First-principles data

Formula & Space group & Case & Functional & Result \\
\hline
Ga$_2$AgNi & #38 & - & LDA & mean density of states in a window of roughly ±0.2 eV centred on E$_F$ 0.423 states/eV per atom; ⟨v$_F$⟩ 6.928 10⁵ m/s \\
SnNiCuIn & #31 & fixed AgCuNiSn cell & PBE & mean density of states in a window of roughly ±0.2 eV centred on E$_F$ 0.375 states/eV per atom \\
3R-tantalum disulfide & #160 & pressure: 2 GPa & r²SCAN+D3(BJ) & mean density of states in a window of roughly ±0.2 eV centred on E$_F$ 0.729 states/eV per atom; ⟨v$_F$⟩ 2.780 10⁵ m/s \\
Pt$_4$GeSi & #187 & fixed Co$_4$GeSi cell & PBEsol & mean density of states in a window of roughly ±0.2 eV centred on E$_F$ 0.376 states/eV per atom \\